Computed values

Q: What does r2SCAN on HSE06 geometries give for a Tc dopant on a Ga site in hexagonal gallium mononitride (charge +2, spin 1, about C3v symmetry, nucleus: Ga with 4 N at 1.92 to 2.02 Å, 3.24 Å from the atom with the most spin, mean of 6 alike)?
A: The ⁶⁹Ga quadrupolar coupling constant CQ is 27.5 MHz and the Voronoi spin population of the atom is 0.013 electrons.